Calculated properties

beta-Ga2O3 (space group C2/m), Be on Ga's site next to Zr on Ga's site, charge +1, spin 1/2, on the Ga site with 4 O at a mean 1.84 Å and the Ga site with 6 O at a mean 2.00 Å, about C1 symmetry, nucleus: Ga with 6 O at 1.92 to 2.11 Å, 2.11 Å from the atom with the most spin | HSE06 | ⁶⁹Ga nuclear quadrupole coupling eQV_zz/h 22.0 MHz | electric field gradient asymmetry parameter 0.22 | atomic spin population (Voronoi partitioning) -0.006 electrons | site-projected net spin of s character (PAW sphere) -0.003 electrons | PAW-sphere p spin population of the atom -0.006 electrons | d-orbital spin population in the atom's PAW sphere -0.001 electrons
GaN, vacancy-Sc pair (VN–ScGa), charge -1, spin 1, about Cs symmetry, nucleus: Ga with 4 N at 1.92 to 1.95 Å, 5.42 Å from the atom with the most spin, mean of 2 alike | DD-PBE0 on HSE06 geometries (remark: the ground state is unsure) | ⁶⁹Ga nuclear quadrupole coupling eQV_zz/h -5.59 MHz | atomic spin population (Voronoi partitioning) 0.011 electrons